{"formula": "bcc Mo(110) metal-to-metal contact with an interfacial layer of melt-quenched MoO2, ca. 10 Å thick", "case": "lowest-energy of 3 small samples, layers listed bottom to top, close-packed rows parallel", "xc": "DFT (r2SCAN)", "remark": "a learned potential made the glass; the film has reacted with the leads", "σ_Bader(Mo, bottom) [e/nm²]": 7.5, "net Bader charge per unit area of the MoO2 [e/nm²]": -13.7, "Q_Bader/A of the upper Mo [e/nm²]": 6.3}
{"formula": "bcc Mo(110)/C49 ZrSi2(001) interface", "case": "stacking from bottom to top, 12:3 coincidence cell, strain ≤ 1.9%, close-packed rows rotated by 17° from one crystal to the next", "xc": "DFT (r2SCAN)", "remark": "an idealized interface", "σ_Bader(Mo, bottom) [e/nm²]": 0.6, "net Bader charge per area of the upper ZrSi2 [e/nm²]": -0.6}
{"formula": "bcc Mo(001) / Si-terminated fluorite CoSi2(001) junction", "case": "stacking from bottom to top, 13:9 coincidence cell, strain ≤ 0.4%, close-packed rows rotated by 34° from one crystal to the next", "xc": "DFT (r2SCAN)", "remark": "an idealized interface", "σ_Bader(Mo, bottom) [e/nm²]": 1.8, "net Bader charge per area of the upper CoSi2 [e/nm²]": -1.8}
{"formula": "N-terminated rock-salt TiN(111) barrier layer of 7 atomic planes between bcc Mo(110) leads", "case": "bottom-to-top order, commensurate at 10:9:10 surface unit cells, ≤0.9% strain, close-packed directions aligned", "xc": "DFT (r2SCAN)", "remark": "an idealized interface", "σ_Bader(Mo, bottom) [e/nm²]": 9.8, "net Bader charge per unit area of the TiN [e/nm²]": -19.6, "Q_Bader/A of the upper Mo [e/nm²]": 9.8}
{"formula": "the bcc Mo(110) / fluorite PtAl2(110) junction", "case": "listed from the bottom up, matched at 14:4 surface cells, strained by up to 2.5%, each crystal's close-packed rows turned from the last one's by 14°", "xc": "DFT (r2SCAN)", "remark": "an idealized interface", "σ_Bader(Mo, bottom) [e/nm²]": -1.0, "net Bader charge per area of the upper PtAl2 [e/nm²]": 1.0}
{"formula": "the bcc Mo(110) / 6 atomic planes of Ta-terminated anti-CdI2-type Ta2N(0001) / bcc Mo(110) junction", "case": "listed from the bottom up, matched at 9:8:9 surface cells, strained by up to 2.5%, close-packed rows parallel", "xc": "DFT (r2SCAN)", "remark": "an idealized interface", "σ_Bader(Mo, bottom) [e/nm²]": -1.8, "net Bader charge per unit area of the Ta2N [e/nm²]": 3.6, "Q_Bader/A of the upper Mo [e/nm²]": -1.8}
{"formula": "bcc Mo(110) / about 10 Å of melt-quenched Ta / bcc Mo(110) junction", "case": "lowest-energy of 2 small samples, layers listed bottom to top, close-packed rows parallel", "xc": "DFT (r2SCAN)", "remark": "a learned potential made the glass; the film has at least partly crystallized", "σ_Bader(Mo, bottom) [e/nm²]": -2.1, "net charge per unit area of the Ta from Bader analysis [e/nm²]": 4.2, "Q_Bader/A of the upper Mo [e/nm²]": -2.1}
{"formula": "the bcc Mo(110) / 3 atomic planes of N-terminated rock-salt TiN(111) / bcc W(110) junction", "case": "listed from the bottom up, matched at 10:9:10 surface cells, strained by up to 1.1%, close-packed rows parallel", "xc": "DFT (r2SCAN)", "remark": "an idealized interface", "σ_Bader(Mo, bottom) [e/nm²]": 9.5, "net Bader charge per unit area of the TiN [e/nm²]": -20.0, "Q_Bader/A of the upper W [e/nm²]": 10.6}
{"formula": "the bcc Mo(110) / MnP-type PdSi(010) junction", "case": "listed from the bottom up, matched at 15:3 surface cells, strained by up to 2.6%, each crystal's close-packed rows turned from the last one's by 2°", "xc": "DFT (r2SCAN)", "remark": "an idealized interface", "σ_Bader(Mo, bottom) [e/nm²]": 2.6, "net Bader charge per area of the upper PdSi [e/nm²]": -2.6}
{"formula": "the bcc Mo(110) / fcc Ir(111) junction", "case": "the lowest in energy of 3 small samples, listed from the bottom up, matched at 14:15 surface cells, strained by up to 1.1%, each crystal's close-packed rows turned from the last one's by 11°, with about 25% of the atoms exchanged at random between the two interfacial planes", "xc": "DFT (r2SCAN)", "remark": "the mixing is imposed, and needn't be stable", "σ_Bader(Mo, bottom) [e/nm²]": 10.6, "Q_Bader/A of the upper Ir [e/nm²]": -10.6}
{"formula": "bcc Mo(110) / Pnma Rh2Si(010) junction", "case": "stacking from bottom to top, 6:1 coincidence cell, strain ≤ 2.4%, close-packed rows rotated by 5° from one crystal to the next", "xc": "DFT (r2SCAN)", "remark": "an idealized interface", "σ_Bader(Mo, bottom) [e/nm²]": 3.6, "net Bader charge per area of the upper Rh2Si [e/nm²]": -3.6}
{"formula": "bcc Mo(110) / one sheet of graphene / bcc Mo(110) junction", "case": "from the bottom layer upward, supercells of 6:8:6 surface cells, maximum applied strain 2.3%, layer-to-layer rotations of 7° then 7° in the close-packed rows, zigzag rows for the sheet", "xc": "r2SCAN+rVV10", "remark": "an idealized interface; a layer is distorted or partly rebuilt", "σ_Bader(Mo, bottom) [e/nm²]": 2.7, "net Bader charge per area of the graphene [e/nm²]": -5.5, "Q_Bader/A of the upper Mo [e/nm²]": 2.7}